formula & space group & functional & remark & bulk-to-shear modulus ratio & longitudinal sound velocity [km s⁻¹] & transverse sound velocity [km s⁻¹] & average sound velocity [km s⁻¹] & θ$_{D}$ [K] & amorphous limit of the lattice thermal conductivity [W/(m K)] \\
\hline
paraelectric hexagonal yttrium manganate & - & r²SCAN+U & - & 2.19 & 7.35 & 3.92 & 4.38 & 561 & 1.6 \\
monoclinic Dy$_{2}$Fe$_{12}$P$_{7}$ & No. 6 & r2SCAN meta-GGA & metallic, and in good metals electrons carry most of the heat & 1.65 & 5.51 & 3.19 & 3.54 & 450 & 1.2 \\
Rb7NaSi8 & Pa-3 & r2SCAN meta-GGA & - & 2.04 & 3.24 & 1.76 & 1.97 & 179 & 0.35 \\
tetragonal TaPd$_{6}$Cu & No. 123 & r2SCAN meta-GGA & metallic, and in good metals electrons carry most of the heat & 2.79 & 4.79 & 2.36 & 2.65 & 322 & 0.88 \\
SrHg2 & Imma & r2SCAN meta-GGA & metallic, and in good metals electrons carry most of the heat & 2.32 & 2.29 & 1.20 & 1.34 & 130 & 0.28 \\
Ba$_2$O$_6$ScTe & Fm$\bar{3}$m, #225 & r2SCAN meta-GGA & metallic, and in good metals electrons carry most of the heat & 1.61 & 6.46 & 3.77 & 4.18 & 511 & 1.3 \\
orthorhombic Zn$_{2}$PdO$_{4}$ & No. 74 & r2SCAN meta-GGA & - & 2.93 & 6.14 & 2.97 & 3.34 & 447 & 1.4 \\
tetragonal Ca$_{3}$Fe$_{2}$Zr$_{2}$SiO$_{12}$ & No. 142 & r²SCAN+U & - & 1.98 & 7.14 & 3.93 & 4.38 & 560 & 1.5 \\
rhombohedral AgNiF$_{6}$ & No. 148 & r²SCAN+U & - & 1.37 & 3.92 & 2.38 & 2.63 & 340 & 0.91 \\
monoclinic Cu$_{2}$ZrTe$_{3}$ & No. 12 & r²SCAN+rVV10 & - & 1.89 & 3.52 & 1.96 & 2.18 & 222 & 0.49 \\
tetragonal Cu$_{4}$TiS$_{4}$ & No. 121 & r2SCAN meta-GGA & - & 2.10 & 5.44 & 2.93 & 3.27 & 378 & 0.94 \\
monoclinic CsSbS$_{2}$ & No. 14 & r²SCAN+rVV10 & - & 2.11 & 2.86 & 1.54 & 1.72 & 161 & 0.33 \\